Calculated properties

- orthorhombic Cs3Au2Br [Immm, orthorhombic], at 1 GPa: vdW-DF3-opt2 calculated smallest direct gap 2.582 eV